At the r2SCAN+rVV10 level, Sc,H-codoped polar orthorhombic ZrO₂ (Pca2₁) with Sc on 3.12% of cation sites and H on 1.56% of anion sites (fully relaxed, single Zr₃₁ScO₆₃H SQS) shows an effective CN of H of 3.0 and a mean bond distance of H to its bonded neighbours of 2.193 Å.